PET-OMat-S (machine-learned potential) predicts that intermetallic NbNi2Rh3Al2 [P3m1] (remark: without LO-TO splitting) has a maximum zone-center phonon frequency (no LO-TO splitting) of 354 cm^-1.